First-principles data

r²SCAN gives HfTaW (Imma) an ε1 at 633 nm of 11 and an imaginary permittivity ε″ at 633 nm of 26.